DFT results

When an In-for-Ga substitution (In<sub>Ga</sub>) (site 2 of 3) in Zr<sub>2</sub>RuGa<sub>8</sub> (P4/mmm) (1 in 32) is calculated with DFT-r2SCAN, the energy of substitution is 0.37 eV.

When Mo substituting for Zr in rock-salt ZrC (Fm-3m) (1 in 16) is calculated with DFT-r2SCAN, the energy of substitution is 2.18 eV.

We ran DFT-PBEsol on P substituting for As (site 2 of 2) in In3N2As (P3m1) (1 in 6) and found that its energy of substitution is -0.29 eV.

When Ta substituting for Gd (site 1 of 3) in monoclinic Gd2O3 (C2/m) (1 in 12) is calculated with DFT-r2SCAN (remark: doubtful: it includes the strain energy of another functional's geometry), the energy of substitution is 5.05 eV.

We ran DFT-PBEsol on a B-for-Ga substitution (B<sub>Ga</sub>) in InGaZnO<sub>4</sub> (R3m) (1 in 4) and found that its energy of substitution is 1.01 eV.

We ran DFT (LDA) on Zn substituting for Pd (4-fold site) in YPd3Al2 (P63/mmc) (1 in 24) (remark: doubtful: it includes the strain energy of another functional's geometry) and found that its energy of substitution is 1.38 eV.

When Zn substituting for Cu in CaCu2O4 (Pmna) (1 in 8) is calculated with r2SCAN+D4 (remark: doubtful: it includes the strain energy of another functional's geometry), the energy of substitution is -0.34 eV.

When an In-for-Si substitution (In<sub>Si</sub>) in Hf<sub>4</sub>SiN<sub>2</sub> (Cmcm) (1 in 4) is calculated with DFT (LDA) (remark: doubtful: it includes the strain energy of another functional's geometry), the energy of substitution is 1.88 eV.

When Pt substituting for Pd in SrPd2GeP (I4mm) (1 in 10) is calculated with vdW-DF3-opt2 (remark: doubtful: it includes the strain energy of another functional's geometry), the energy of substitution is 0.02 eV.

When substitutional Mn (Mn<sub>Nb</sub>) in Nb (Im-3m) (1 in 54) is calculated with PET-OMat-S (machine-learned potential), the energy of substitution is 0.16 eV.

When a Pd-for-Si substitution (Pd<sub>Si</sub>) in A15 Cr<sub>3</sub>Si (1 in 8) is calculated with PET-OMat-S (machine-learned potential), the energy of substitution is 2.37 eV.

We ran DFT-PBEsol on a Co-for-Os substitution (Co<sub>Os</sub>) in alpha-OsP<sub>4</sub> (1 in 6) and found that its energy of substitution is 0.32 eV.

We ran DFT-r2SCAN on a Mg-for-Cu substitution (Mg<sub>Cu</sub>) in CsCl-type PdCu (1 in 16) and found that its energy of substitution is -1.61 eV.

We ran r2SCAN+rVV10 on O substituting for N (site 3 of 4) in HfTi5N6 (P4/mmm) (1 in 24) and found that its energy of substitution is -1.72 eV.

We ran DFT-r2SCAN on a C-for-N substitution (C<sub>N</sub>) (next to 4 Sc and 2 Zr) in Sc<sub>3</sub>ZrN<sub>4</sub> (Cmmm) (1 in 16) and found that its energy of substitution is 2.42 eV.

When Si substituting for S in stannite Cu2CdSnS4 (I-42m) (1 in 16) is calculated with DFT-HSE06, the energy of substitution is 3.45 eV.